DFT results

| formula | symmetry | method | ΔE_mix vs. P-4m2 Na2MgSe2 and P-4m2 Na2MgS2 [meV atom⁻¹] |
|---|---|---|---|
| Na2MgSeS | I212121 | PBEsol+D3(BJ) | -1.040 |